{"compound": "aqueous cleavage of the Ge-Ge bond of Ge(OH)2-Ge on an edge of a ten-atom cage cut from germanium and capped with H, as on a (100) face (a cluster model of germanium) by water", "system": "3 further explicit waters, in pure water, direct path with no adduct", "method": "PBE0-D3(BJ)/SMD//B3LYP-D4", "remark": "this method missed its lab check; no saddle was found, so a constrained structure stands in for it", "Gibbs energy of the first transition state relative to the separated reactants (Ge-O forms and Ge-Ge breaks, 25 °C) [kJ/mol]": 129.0}
{"compound": "the aqueous cleavage of the Si-N bond of SiF2-NH in the ring SiF2NH(SiH2NH)2 (a cluster model of silicon nitride) by water (helped by H3PO4)", "system": "3 further explicit waters, etchant at 1 mol/L, associative path", "method": "r²SCAN-D4/SMD//B3LYP-D4", "remark": "this method missed its lab check; the vibrations don't confirm a saddle", "Gibbs energy of the first transition state relative to the separated reactants (Si-O forms, 25 °C) [kJ/mol]": 43.5}